Simulation summary

crystal & symmetry & functional & result \\
\hline
Tl2SeS4 & C2/m & r2SCAN+rVV10 & DOS-weighted average of E − E$_{VBM}$ over occupied S 3p states -3.64 eV \\
Ca2MgNi16 & R3m & r2SCAN & Ca 3d partial density of states at the Fermi level per eV per Ca atom 0.13; Ni 3d partial density of states at the Fermi level per eV per Ni atom 1.04 \\